Compound & Symmetry & Case & Method & Result \\
\hline
Ti2Nb2GaC3 & P6_3/mmc, No. 194 & zirconium dopant on a titanium site (Zr_Ti), 8.33% Zr-doped & hybrid DFT (HSE06) & DOS near EF (about ±0.4 eV) 0.362 states/eV per atom \\
HfWN & P3m1, No. 156 & neutral hafnium-site vacancy (V_Hf), simulation box of 27 atoms & DFT (PBEsol) & DOS near EF (about ±0.4 eV) 0.417 states/eV per atom \\
Ti5Se4 & I4/m & La substituting for Ti (7-fold site), 10% La & DFT (r2SCAN) & DOS near EF (about ±0.4 eV) 0.707 states/eV per atom \\
Hf2ZrNi3Ga3 & Amm2, No. 38 & - & MS-B86bl & DOS near EF (about ±0.4 eV) 0.418 states/eV per atom \\
Ti15RhAl8C8 & P3m1 & - & SCAN & DOS near EF (about ±0.4 eV) 0.449 states/eV per atom \\
Co2Pt3Ni & P4/mmm, No. 123 & iron dopant on a cobalt site (Fe_Co) (site 1 of 3), 25% Fe-doped & LDA (VWN) & DOS near EF (about ±0.4 eV) 1.308 states/eV per atom; spin polarisation in the vicinity of the Fermi level -36.90 %; total magnetic moment per cell 11.55 Bohr magnetons; maximum local spin moment 2.873 Bohr magnetons \\
CaRuB & P4/nmm, No. 129 & neutral ruthenium-site vacancy (V_Ru), simulation box of 24 atoms & rSCAN & DOS near EF (about ±0.4 eV) 0.533 states/eV per atom \\
MnFePtNi & Imm2 & neutral Ni-on-Mn antisite, 32-atom cell & DFT (PBEsol) & DOS near EF (about ±0.4 eV) 1.299 states/eV per atom; spin polarisation in the vicinity of the Fermi level -0.63 %; total magnetic moment per cell 4.163 Bohr magnetons; maximum local spin moment 2.799 Bohr magnetons \\
ZrNb2P & Cmcm, No. 63 & - & DFT (r2SCAN) & DOS near EF (about ±0.4 eV) 0.475 states/eV per atom \\
GeSe & P63/mmc & - & optPBE-vdW & DOS near EF (about ±0.4 eV) 0.203 states/eV per atom \\
Bi5S7 & C2/m, No. 12 & neutral sulfur-site vacancy (V_S) (site 4 of 4), simulation box of 36 atoms & DFT (PBEsol) & DOS near EF (about ±0.4 eV) 0.114 states/eV per atom \\
Ni2AlP & P21/c & - & HISS & DOS near EF (about ±0.4 eV) 0.207 states/eV per atom \\